DFT results

* PaSi3 (Pm-3m), compare: mixture: RPBE bandgap computed using the RPBE functional 0.00 eV